DFT results

Sc₅CuS₈ [#216], neutral Sc-site vacancy (V_Sc) (4-fold site), 28-atom cell, from the pure elements | HSE06 (remark: doubtful: it includes the strain energy of another functional's geometry) | formation energy E_f: 8.79 eV
Pt₄Cu [#87] | MS-B86bl (remark: doubtful: it includes the strain energy of another functional's geometry) | formation energy per atom: -0.07 eV/atom
ScSb [#194], neutral interstitial Sb (Sbᵢ), 32-atom cell, Sb-rich | vdW-DF (remark: doubtful: it includes the strain energy of another functional's geometry) | formation energy E_f: 3.41 eV
Zr₃Ir₄ [#148] | r²SCAN | N(E) within ~0.4 eV of EF: 0.566 states/eV per atom
L12 TiIr3 [Pm-3m], (111) surface, 6.6 Å film | optB88-vdW | workfunction: 5.34 eV
Sc₂S₃ [#15], neutral Sc-site vacancy (V_Sc) (site 1 of 2), 30-atom cell, Sc-rich | r²SCAN | formation energy E_f: 9.17 eV
Ca3InO [P63/mmc], (11-20) surface, 13.7 Å film | HSE06 | calculated band gap: 0.00 eV
Ta₂PtNiCu₂Al₂ [#115] | r²SCAN | N(E) within ~0.4 eV of EF: 0.413 states/eV per atom
Hf2ZrMo3N6 [P-62m] | vdW-DF-C09 (remark: doubtful: it includes the strain energy of another functional's geometry) | formation energy per atom: -1.39 eV/atom
Sr4CaCdPNBi2 [P4mm] | GGA-PBEsol | V/N: 29.5 Å^3/atom
BaTiAsPO8 [P3] | LDA | hole conductivity effective mass (directional harmonic mean): 2.732 m0 | mixing enthalpy with respect to P-3 BaTiAs₂O₈ and P-3 BaTiP₂O₈: 4.415 meV/atom
Zr₂CoGa [#11] | PET-OMat-S (machine-learned potential) | V/N: 18.0 Å^3/atom